Simulation summary

Crystal	System	Theory	Remark	Binding energy (positive if bound) relative to 2 separate atoms of interstitial H 5.0 Å into the amorphous SiO2 (Fermi level at the VBM of amorphous InGaZnO4) [eV]
V_O + 2 H near the amorphous SiO2/amorphous InGaZnO4 interface, model 2	0.4 Å into the amorphous SiO2 from interface 1	HSE	one site in one model; includes a wider rearrangement of the stack; the passivant doesn't stay bonded at the defect; an unsure charge correction; its depth differs with its charge; not checked against measurements	1.70